Calculated properties

adsorbate-free Co(0001) surface, ordered monolayer of the alcohol C10H5F17O (R-OH → RO* + ½ H2, R = 1H,1H,2H,2H-perfluorodecyl), packing density 3.17 molecules/nm², 1 per supercell
functional: rev-vdW-DF2
count of tail torsion angles in the gauche state: 0 per cell
mean molecule–substrate bond count: 3 per molecule
bond length ⟨r(O_mol–Co_surf)⟩: 2.00 angstrom